Calculated properties

compound; space group; system; method; remark; formation enthalpy [eV]
NbSeO5; P1; neutral O vacancy (site 10 of 10), 28-atom cell, from the pure elements; hybrid DFT (HSE06); doubtful: it includes the strain energy of another functional's geometry; 0.60